Computed values

Hg3SSeTe (Cm, No. 8) by HISS+SOC (remark: doubtful: so small a gap may close between the k-points) => calculated band gap 0.09 eV
W4Si3Ge5 (Imm2, No. 44) by r2SCAN => calculated band gap 0.00 eV
In3Ga (I4/mmm, No. 139) by LDA => calculated band gap 0.00 eV
Cd3PbSe4 (R3m, No. 160) by HSE06 => calculated band gap 1.70 eV